Formula & Symmetry & Case & Functional & Result \\
\hline
double perovskite Mn2FeSbO6 & - & at 600 K & r2SCAN+U & κ_L along a 1.9 W m⁻¹ K⁻¹; lattice contribution to the b-axis thermal conductivity 2.1 W m⁻¹ K⁻¹; lattice thermal conductivity along the c axis 2.0 W m⁻¹ K⁻¹ \\
MgNi2Bi4 & Cmcm & Bi 4f core level, reference: bismuth, in space group 166 & DFT (r2SCAN) & XPS binding energy referenced to E_F 156.81 eV; XPS chemical shift -0.19 eV; core-level shift excluding final-state screening 0.07 eV; core-hole screening contribution to the binding energy shift -0.26 eV \\